Simulation summary

| Crystal | System | Theory | d(C–H) at the defect (64-atom host supercell) [angstrom] | Total spin magnetic moment [μB] |
|---|---|---|---|---|
| Si-I | carbon substitutional adjacent to a hydrogen interstitial defect, C3v-symmetric defect, net charge +1 | r²SCAN | 1.115 | 0 |